First-principles data

* H interstitial near the amorphous HfO2/amorphous SiO2 interface, depth of 3.8 Å in amorphous HfO2 from interface 1, 1 O neighbor(s) in charge state +1, 3 Hf neighbor(s) in charge state -1: HSE (remark: one site in one model) net spin moment (charge state +1) 0.00 μB, length of the H atom's shortest bond, to O (charge state +1) 0.971 Å, intrinsic atomic orbital (IAO) charge of the H atom (charge state +1) 0.40 e
* S vacancy near the a-SiO2/monolayer-MoS2 interface, 1.5 Å deep in single-layer MoS2 (interface 2), Mo-coordinated site, CN = 3: HSE06+D3(BJ) (remark: one site in one model; the defect moves or rebonds away from this site) net spin moment (charge state +1) 1 μB, shortest distance across the vacancy, Mo-Mo (charge state +1) 3.20 Å, largest Hirshfeld spin of one atom, on Mo (charge state +1) 0.25 μB